Relaxed structures from a DFT study of Mo((CH3)3CNH2)((CH3)3CN)(NH) adsorbed on Mo/N-terminated β-Mo2N(001)

They can include metastable forms and reference structures, such as a clean host or a free molecule. Learned potentials proposed many of the starting structures, and made any amorphous part.

A slab (C8H21Mo109N57), relaxed in rev-vdW-DF2 with the first 108 atoms held:
195
Lattice="12.7318 0 0 0 12.7318 0 0 0 30" pbc="T T F"
Mo 2.132 0 6
Mo 6.376 0 6
Mo 10.62 0 6
Mo 2.132 4.244 6
Mo 6.376 4.244 6
Mo 10.62 4.244 6
Mo 2.132 8.488 6
Mo 6.376 8.488 6
Mo 10.62 8.488 6
N 0.01 0 6.094
N 4.254 0 6.094
N 8.498 0 6.094
N 0.01 4.244 6.094
N 4.254 4.244 6.094
N 8.498 4.244 6.094
N 0.01 8.488 6.094
N 4.254 8.488 6.094
N 8.498 8.488 6.094
Mo 0.01 2.122 6.189
Mo 4.254 2.122 6.189
Mo 8.498 2.122 6.189
Mo 0.01 6.366 6.189
Mo 4.254 6.366 6.189
Mo 8.498 6.366 6.189
Mo 0.01 10.61 6.189
Mo 4.254 10.61 6.189
Mo 8.498 10.61 6.189
Mo 2.132 2.122 7.997
Mo 6.376 2.122 7.997
Mo 10.62 2.122 7.997
Mo 2.132 6.366 7.997
Mo 6.376 6.366 7.997
Mo 10.62 6.366 7.997
Mo 2.132 10.61 7.997
Mo 6.376 10.61 7.997
Mo 10.62 10.61 7.997
N 2.132 0 8.091
N 6.376 0 8.091
N 10.62 0 8.091
N 2.132 4.244 8.091
N 6.376 4.244 8.091
N 10.62 4.244 8.091
N 2.132 8.488 8.091
N 6.376 8.488 8.091
N 10.62 8.488 8.091
Mo 0.01 0 8.185
Mo 4.254 0 8.185
Mo 8.498 0 8.185
Mo 0.01 4.244 8.185
Mo 4.254 4.244 8.185
Mo 8.498 4.244 8.185
Mo 0.01 8.488 8.185
Mo 4.254 8.488 8.185
Mo 8.498 8.488 8.185
Mo 0.01 2.122 9.993
Mo 4.254 2.122 9.993
Mo 8.498 2.122 9.993
Mo 0.01 6.366 9.993
Mo 4.254 6.366 9.993
Mo 8.498 6.366 9.993
Mo 0.01 10.61 9.993
Mo 4.254 10.61 9.993
Mo 8.498 10.61 9.993
N 2.132 2.122 10.088
N 6.376 2.122 10.088
N 10.62 2.122 10.088
N 2.132 6.366 10.088
N 6.376 6.366 10.088
N 10.62 6.366 10.088
N 2.132 10.61 10.088
N 6.376 10.61 10.088
N 10.62 10.61 10.088
Mo 2.132 0 10.182
Mo 6.376 0 10.182
Mo 10.62 0 10.182
Mo 2.132 4.244 10.182
Mo 6.376 4.244 10.182
Mo 10.62 4.244 10.182
Mo 2.132 8.488 10.182
Mo 6.376 8.488 10.182
Mo 10.62 8.488 10.182
Mo 0.01 0 11.99
Mo 4.254 0 11.99
Mo 8.498 0 11.99
Mo 0.01 4.244 11.99
Mo 4.254 4.244 11.99
Mo 8.498 4.244 11.99
Mo 0.01 8.488 11.99
Mo 4.254 8.488 11.99
Mo 8.498 8.488 11.99
N 0.01 2.122 12.084
N 4.254 2.122 12.084
N 8.498 2.122 12.084
N 0.01 6.366 12.084
N 4.254 6.366 12.084
N 8.498 6.366 12.084
N 0.01 10.61 12.084
N 4.254 10.61 12.084
N 8.498 10.61 12.084
Mo 2.132 2.122 12.178
Mo 6.376 2.122 12.178
Mo 10.62 2.122 12.178
Mo 2.132 6.366 12.178
Mo 6.376 6.366 12.178
Mo 10.62 6.366 12.178
Mo 2.132 10.61 12.178
Mo 6.376 10.61 12.178
Mo 10.62 10.61 12.178
N 4.255 4.241 14.046
N 4.254 8.475 14.037
N 8.491 12.728 14.037
Mo 2.155 0.029 14.132
N 4.254 0.007 14.054
Mo 6.36 0.015 14.108
N 0.009 4.243 14.053
Mo 2.13 4.243 14.139
Mo 6.381 4.244 14.141
N 8.5 4.244 14.058
Mo 10.618 4.242 14.145
N 0.014 8.49 14.05
Mo 2.158 8.455 14.116
Mo 6.352 8.461 14.12
N 8.491 8.493 14.05
N 0.012 12.727 14.052
Mo 10.606 12.722 14.149
Mo 10.615 8.5 14.152
Mo 12.689 10.61 14.248
Mo 0.029 2.123 14.256
Mo 4.256 2.128 14.257
Mo 8.476 2.116 14.265
Mo 0.035 6.364 14.254
Mo 4.258 6.356 14.255
Mo 8.471 6.369 14.264
Mo 4.263 10.604 14.261
Mo 8.54 10.609 14.257
Mo 0 0.027 16.044
Mo 2.126 2.133 15.973
Mo 6.375 2.124 15.969
Mo 10.628 2.137 15.963
Mo 4.257 4.243 16.037
Mo 2.125 6.358 15.97
Mo 6.385 6.363 15.976
Mo 10.625 6.354 15.96
Mo 12.712 8.46 16.044
Mo 10.663 10.609 15.957
Mo 8.528 -0.001 16.06
Mo 0.017 4.246 16.051
Mo 8.483 4.242 16.054
Mo 8.531 8.471 16.053
Mo 4.254 8.607 16.117
Mo 2.125 10.615 16.078
Mo 6.366 10.621 16.105
Mo 4.229 12.626 16.102
N 6.388 0.058 16.22
N 2.102 8.424 16.238
N 6.408 8.427 16.244
N 10.637 0.007 16.313
N 2.106 0.065 16.266
N 2.139 4.245 16.309
N 6.368 4.242 16.313
N 10.618 4.246 16.299
N 10.626 8.486 16.332
Mo 4.269 10.501 17.917
H 8.802 11.751 17.903
N 2.343 10.608 18.077
H 8.751 9.493 18.165
N 6.2 10.636 18.2
H 7.538 0.186 18.6
H 2.498 7.968 18.83
H 1.576 10.611 18.753
C 8.168 12.036 18.784
H 5.051 7.689 19.067
C 8.202 9.543 19.132
C 7.31 10.8 19.141
H 7.601 8.632 19.256
H 8.891 12.281 19.576
C 2.423 7.945 19.927
H 8.973 9.58 19.919
N 3.924 9.908 20.131
H 2.253 6.907 20.249
C 4.9 7.634 20.158
H 1.542 8.538 20.222
H 4.729 6.582 20.432
H 3.083 10.446 20.369
C 3.698 8.481 20.578
C 6.831 11.029 20.59
H 6.075 11.829 20.625
H 5.823 7.967 20.656
H 4.676 10.296 20.705
H 6.435 10.102 21.029
H 7.675 11.335 21.226
C 3.551 8.472 22.105
H 2.693 9.086 22.423
H 3.386 7.447 22.47
H 4.458 8.862 22.594
